According to r²SCAN+rVV10, the etch step (*O)2SiCl2 + HF(g) → (*O)SiCl2F + *OH (HF breaking the Si-O back bond) on OH-terminated α-quartz SiO₂(0001) (geminal silanols, 9.7 OH/nm²) (1.44 nm² cell) has a Si-F distance at the transition state (a bond that the reaction forms) of 1.95 Å, a O-H distance at the transition state (a bond that the reaction forms) of 1.07 Å, a scissile F–H bond length in the transition structure of 1.32 angstrom, a scissile Si–O bond length in the transition structure of 1.76 angstrom and a lower bound on the magnitude of the TS imaginary frequency of 373 cm^-1.